Simulation summary

We ran PBEsol interface line-up with HSE06 oxide band edges on the TiC/HfO$_2$ (2.8 nm)/SiO$_2$ (0.4 nm) stack with 3 Ta in the cap plane, 3 vacancies in the oxygen plane and 4 vacancies in the contact plane and found that its effective WF is 4.69 eV.
We ran PBEsol interface lineup with HSE06 oxide band edges on the ZrN/HfO$_2$ (2.3 nm)/SiO$_2$ (0.7 nm) stack with 2 Al and 1 Zr in the cap plane, 3 vacancies in the oxygen plane, 4 vacancies in the contact plane and 2 O in the second plane and found that its effective WF is 4.71 eV.
We ran PBEsol interface lineup with HSE06 oxide band edges on TaC on 1.4 nm HfO2 and 0.4 nm SiO2, oxygen plane with 2 N, contact plane with 3 Ru and found that its effective WF is 4.31 eV.
When WC/HfO$_2$ (2.3 nm)/SiO$_2$ (0.5 nm) with 1 Y in the cap plane and 3 N in the oxygen plane is calculated with PBEsol interface line-up with HSE06 oxide band edges, the effective WF is 4.57 eV.
We ran PBEsol interface lineup with HSE06 oxide band edges on TiN/HfO$_2$ (1.8 nm)/SiO$_2$ (0.78 nm) with 1 Y in the cap plane and found that its effective WF is 3.84 eV.
We ran PBEsol interface line-up with HSE06 oxide band edges on the HfN/HfO$_2$ (1.8 nm)/SiO$_2$ (0.7 nm) stack with 2 Al in the cap plane, 3 vacancies in the oxygen plane and 4 vacancies in the contact plane and found that its effective WF is 4.72 eV.
We ran PBEsol interface lineup with HSE06 oxide band edges on MoC/HfO$_2$ (1.2 nm)/SiO$_2$ (0.4 nm) with 2 Al in the cap plane and 1 N in the oxygen plane and found that its effective WF is 4.57 eV.